Re_6 cluster supported on a MoS2 monolayer, most stable cluster geometry obtained, surface reaction not included by r2SCAN+rVV10 (remark: this method missed its lab check; the intact adatom is only metastable) → −E_form per atom of the adsorbed cluster, relative to isolated adatoms (positive = stable) 3.14 eV, adatom detachment energy (one atom, final state an isolated adatom) 4.49 eV
Zn_6 on Ru(0001)-(2×2)-O (0.25 ML, hcp sites), most stable cluster geometry obtained, surface reaction not included by r2SCAN+rVV10 (remark: this method missed its lab check; a larger cell may hold a lower, longer shape; rests on an intact structure that is metastable against reacting with the surface; the slab's magnetism may be an artefact) → −E_form per atom of the adsorbed cluster, relative to isolated adatoms (positive = stable) 0.29 eV, adatom detachment energy (one atom, final state an isolated adatom) 0.45 eV, per-atom energy with the bulk metal as zero -0.08 eV, Eb = (E_slab + n E_atom − E_cluster/slab)/n 1.77 eV, fragmentation energy into adsorbed clusters of 4 and 2 atoms 0.46 eV, fragmentation energy into adsorbed clusters of 3 and 3 atoms 0.74 eV
Rh_5 cluster on the clean IrO2(110) surface, most stable cluster geometry obtained, surface reaction not included by RPBE (remark: the same calculation in r2SCAN+rVV10 missed its lab check; the thin slab distorts) → −E_form per atom of the adsorbed cluster, relative to isolated adatoms (positive = stable) 0.86 eV, per-atom energy with the bulk metal as zero 0.96 eV, Eb = (E_slab + n E_atom − E_cluster/slab)/n 4.02 eV, fragmentation energy into adsorbed clusters of 3 and 2 atoms 1.83 eV
Ti_6 cluster supported on a MoTe2 monolayer, most stable cluster geometry obtained, surface reaction not included by DFT-PBEsol (remark: the same calculation in r2SCAN+rVV10 missed its lab check) → −E_form per atom of the adsorbed cluster, relative to isolated adatoms (positive = stable) 1.63 eV, per-atom energy with the bulk metal as zero 1.81 eV, Eb = (E_slab + n E_atom − E_cluster/slab)/n 4.01 eV, fragmentation energy into adsorbed clusters of 3 and 3 atoms 1.94 eV
Ru_2 on bare Si(100)-p(2×2) featuring buckled surface dimers, no passivation, most stable structure found, including reactions with the surface by r2SCAN+rVV10 (remark: this method missed its lab check; an atom lies within the surface; the lowest form lies wholly beneath the top layer; it reacts with the surface, and a lower structure may well be missing) → −E_form per atom of the adsorbed cluster, relative to isolated adatoms (positive = stable) -0.78 eV, per-atom energy with the bulk metal as zero -0.03 eV, Eb = (E_slab + n E_atom − E_cluster/slab)/n 6.70 eV
3-atom Ru cluster adsorbed on H-passivated Ge(100)-2×1, one H bonded to every dimer atom, most stable structure found, including reactions with the surface by r2SCAN+rVV10 (remark: this method missed its lab check; it reacts with the surface, and a lower structure may well be missing) → −E_form per atom of the adsorbed cluster, relative to isolated adatoms (positive = stable) 0.64 eV
supported 6-atom Sn cluster on adsorbate-free C54-TiSi2(001), most stable cluster geometry obtained, surface reaction not included by DFT-PBEsol (remark: the same calculation in r2SCAN+rVV10 missed its lab check; the thin slab distorts; the surface is metastable, as it has a lower form) → −E_form per atom of the adsorbed cluster, relative to isolated adatoms (positive = stable) -0.04 eV, fragmentation energy into adsorbed clusters of 4 and 2 atoms 0.08 eV
Mg_2 cluster on α-cristobalite SiO2(101) (2.4 OSiMe3/nm², 2.4 OH/nm²), most stable cluster geometry obtained, surface reaction not included by HSE06+D3(BJ)//r2SCAN+rVV10 (remark: the same calculation in r2SCAN+rVV10 missed its lab check; an atom lies within the surface; includes the cost of raising sunken adatoms to the surface) → −E_form per atom of the adsorbed cluster, relative to isolated adatoms (positive = stable) -0.03 eV, adatom detachment energy (one atom, final state an isolated adatom) -0.05 eV
Ta cluster of 6 atoms on β-Si3N4(10-10) carrying 4.5 NH2/nm² and 4.5 NH/nm², most stable cluster geometry obtained, surface reaction not included by rev-vdW-DF2 (remark: the same calculation in r2SCAN+rVV10 missed its lab check; rests on an intact structure that is metastable against reacting with the surface) → −E_form per atom of the adsorbed cluster, relative to isolated adatoms (positive = stable) 3.78 eV, per-atom energy with the bulk metal as zero 2.66 eV, Eb = (E_slab + n E_atom − E_cluster/slab)/n 5.60 eV, fragmentation energy into adsorbed clusters of 4 and 2 atoms 5.93 eV, fragmentation energy into adsorbed clusters of 3 and 3 atoms 5.57 eV
Pd4 cluster on Ag(111), most stable cluster geometry obtained, surface reaction not included by DFT-PBEsol (remark: the same calculation in r2SCAN+rVV10 missed its lab check; rests on an intact structure that is metastable against reacting with the surface) → −E_form per atom of the adsorbed cluster, relative to isolated adatoms (positive = stable) 0.52 eV, adatom detachment energy (one atom, final state an isolated adatom) 0.83 eV, per-atom energy with the bulk metal as zero 0.95 eV, Eb = (E_slab + n E_atom − E_cluster/slab)/n 3.50 eV, fragmentation energy into adsorbed clusters of 2 and 2 atoms 1.16 eV
Pd_5/m-HfO2(-111) with 2.3 terminal OH/nm² and 2.3 bridging OH/nm², most stable cluster geometry obtained, surface reaction not included by r2SCAN+rVV10 (remark: this method missed its lab check) → −E_form per atom of the adsorbed cluster, relative to isolated adatoms (positive = stable) 0.16 eV, Eb = (E_slab + n E_atom − E_cluster/slab)/n 2.89 eV, fragmentation energy into adsorbed clusters of 3 and 2 atoms 1.59 eV
a 2-atom In cluster on θ-TaN(0001), with a full layer of NH in the places of the next N, lowest form found, unreacted with the surface by DFT-PBEsol (remark: the same calculation in r2SCAN+rVV10 missed its lab check; an idealized termination) → −E_form per atom of the adsorbed cluster, relative to isolated adatoms (positive = stable) -0.12 eV, adatom detachment energy (one atom, final state an isolated adatom) -0.24 eV, Eb = (E_slab + n E_atom − E_cluster/slab)/n 1.89 eV